DFT results

## clean (0001) facet of Ru, tricarbonyl(2,3-dimethylbutadiene)ruthenium adsorbed on a full inhibitor layer of (dimethylamino)trimethylsilane (bound by SiMe3(NMe2) → SiC5H14N* + ½ H2; 1.9 per nm²), 1.57 nm² cell, gas at 10 Pa
transition-state theory on rev-vdW-DF2//r2SCAN+rVV10 results
remark: not checked against measurements; it binds more strongly between the inhibitors; with estimated vibrations
log10 of the equilibrium fractional coverage by the intact molecule, ignoring reactions (250 °C): -11.0